When Cu2PtAl3 [P4/mmm, no. 123] is calculated with DFT (r2SCAN), the density of states within about 0.2 eV of the Fermi level is 0.233 states/eV per atom, the shear modulus (Hill average) is 45.96 GPa, the Young's modulus (Hill average) is 125.2 GPa, the elastic constant C11 is 163.3 GPa, the elastic constant C12 is 149.1 GPa and the elastic constant C13 is 126.6 GPa.

When titanium carbide (TiC) [P6_3/mmc, no. 194] (2 GPa) is calculated with BLYP, the density of states within about 0.2 eV of the Fermi level is 0.266 states/eV per atom and the mean Fermi velocity is 4.007 10⁵ m/s.

We ran r²SCAN+rVV10 on TiMn4In [F-43m, no. 216] (remark: doubtful) and found that its density of states within about 0.2 eV of the Fermi level is 0.517 states/eV per atom, its spin polarisation near the Fermi level is 16.14 % and its largest spin moment on one atom is 3.672 μB.

When ScInSi2 [P-3m1, no. 164] is calculated with DFT (r2SCAN), the density of states within about 0.2 eV of the Fermi level is 0.296 states/eV per atom.

We ran DFT (r2SCAN) on TaRhNi4 [F-43m, no. 216] (-2% isotropic strain within the (111) plane) and found that its density of states within about 0.2 eV of the Fermi level is 0.989 states/eV per atom, its energy relative to the unstrained cell is 14.49 meV/atom and its mean in-plane stress, positive in tension is -10.18 GPa.

We ran DFT (LDA) on BaNbAs2 [P63/mmc] and found that its density of states within about 0.2 eV of the Fermi level is 0.660 states/eV per atom.

We ran DFT (r2SCAN) on InGe2Te3 [Immm, no. 71] and found that its density of states within about 0.2 eV of the Fermi level is 0.331 states/eV per atom.

We ran hybrid DFT (HSE06) on WNb2Pt [Amm2, no. 38] and found that its density of states within about 0.2 eV of the Fermi level is 0.694 states/eV per atom.

When CuInOTe [P4/nmm, no. 129] is calculated with LDA+U, the density of states within about 0.2 eV of the Fermi level is 0.322 states/eV per atom.

When B2 PdIn (+3% isotropic strain within the (111) plane) is calculated with hybrid DFT (HSE06), the density of states within about 0.2 eV of the Fermi level is 0.263 states/eV per atom and the mean in-plane stress, positive in tension is 5.693 GPa.

When ordered Ge2.5Si0.5C2 [Imm2, no. 44] (6 GPa) is calculated with DFT (PBEsol), the density of states within about 0.2 eV of the Fermi level is 0.267 states/eV per atom.

When CaLaGaSn [Amm2, no. 38] is calculated with r²SCAN+SOC, the density of states within about 0.2 eV of the Fermi level is 0.448 states/eV per atom and the mean Fermi velocity is 3.280 10⁵ m/s.